Calculated properties

1. hexagonal GaN, Ag substitutional on Ga, charge 0, spin 1, about Cs symmetry, nucleus: Ga with 4 N at 1.92 to 1.96 Å, 3.86 Å from the atom with the most spin, mean of 2 alike: r2SCAN on HSE06 geometries quadrupole coupling eQVzz/h of ⁶⁹Ga 5.45 MHz, net spin on the atom (in its Voronoi cell) 0.003 electrons
2. beta-Ga<sub>2</sub>O<sub>3</sub>, Li–Li complex (Li<sub>i</sub>–Li<sub>Ga</sub>), charge 0, spin 1/2, on the Ga site with 4 O at a mean 1.84 Å, about C1 symmetry, nucleus: Ga with 6 O at 1.93 to 2.06 Å, 2.0 Å from the atom with the most spin: HSE06 (remark: a lower, rearranged state exists) quadrupole coupling eQVzz/h of ⁶⁹Ga 11.6 MHz, field-gradient asymmetry η 0.22, net spin on the atom (in its Voronoi cell) -0.006 electrons, net s spin on the atom (in its PAW sphere) -0.004 electrons, net p spin on the atom (in its PAW sphere) -0.006 electrons, net d spin on the atom (in its PAW sphere) 0.001 electrons